DFT (LDA) run on HfReSn2S8 (C2/m) finished: density of states within about 0.4 eV of the Fermi energy = 0.484 states/eV per atom
DFT (LDA) run on A15 V3Au (Pm-3n) finished: density of states within about 0.4 eV of the Fermi energy = 1.442 states/eV per atom
HISS run on NbVW (P-3m1) (remark: doubtful: it relaxed to a cell whose proportions differ from the given one's by over 8%) finished: density of states within about 0.4 eV of the Fermi energy = 0.740 states/eV per atom, shear modulus (VRH average) = 70.14 GPa, polycrystalline Young's modulus (Hill) = 191.0 GPa, C11 = 341.3 GPa, C12 = 210.1 GPa, C13 = 176.0 GPa
OFR2 run on Si2GeC (P-4m2) finished: density of states within about 0.4 eV of the Fermi energy = 0.153 states/eV per atom